r2SCAN meta-GGA gives Br_O in monoclinic hafnium dioxide (most stable geometry for each charge state) (remark: the supercell may bias an open shell's anisotropy; not checked against measurements) a lowest principal value of the elastic dipole (positive if it expands the crystal) (charge 0) of 4.6 eV, a middle principal value of the elastic dipole (positive if it expands the crystal) (charge 0) of 10.8 eV and a highest principal value of the elastic dipole (positive if it expands the crystal) (charge 0) of 26.9 eV.